Simulation summary

Crystal  Space group  Functional  Remark  Result
copper containing trace thallium at 450 °C under an applied −0.5 GPa  -  PBEsol barriers and modes in the five-frequency model  positive pressure is hydrostatic tension  log10 of the solute diffusion coefficient in cm²/s -14.59
fourfold-coordinated vacancy adjacent to Ti in HfO2 at Δμ(O) = −4 eV  -  HSE  -  E_relax for the first trapped electron 1.10 eV; optical trap depth E_opt for the first electron 3.52 eV
UO2Br2  Cmce, No. 64  HSE  -  theoretical E_gap 3.42 eV
CuGaSe2, doped with 10^15 cm⁻³ K, grown at 350 °C with anion share 1 and copper share 0.9  -  VASP (PBEsol)  -  acceptor ionization energy EA 0.0408 eV; chemical potential excess over saturation 0.956 eV
Lu4YON4(100) slab  I4/m, No. 87  GGA-PBE  -  surface energy 1.50 J m⁻²
PbBiO(PO4)  P-1  DD-r²SCANH with spin-orbit coupling  -  theoretical E_gap 5.34 eV
Ba2CeNiO6  Fm-3m, No. 225  r²SCAN+U  -  volumetric mass density 6.81 g/cm^3; energy above the convex hull of competing phases 46 meV atom⁻¹
TlOCl  P4_2/nmc, No. 137  r²SCAN+rVV10  -  heat of formation -0.86 eV/atom
Sr2BeSi2O7  P-421m  r²SCAN  -  heat of formation -3.22 eV/atom
Ge with 50% Si, doped with 10^18.7 cm⁻³ Ga, grown at 450 °C  -  VASP (PBEsol with hybrid band edges)  in holes, at the solubility limit  base-10 logarithm of the doping limit per cm³ 19.18
Ba2AsI  R-3m, No. 166  r²SCAN+rVV10  -  heat of formation -1.76 eV/atom
BeTiN2  P-3m1, No. 164  r²SCAN+rVV10  -  heat of formation -1.32 eV/atom
CaYPt2  Fm-3m, No. 225  r²SCAN  -  average volume per atom 20.8 A^3/atom
La3Ni2B2N3  I4/mmm  r²SCAN  -  heat of formation -1.15 eV/atom
LiAlSi2N4  I-4  r²SCAN  -  average volume per atom 9.6 A^3/atom
tetragonal perovskite PbTiO3  -  r²SCAN+rVV10  -  net magnetization 0.00 μB per atom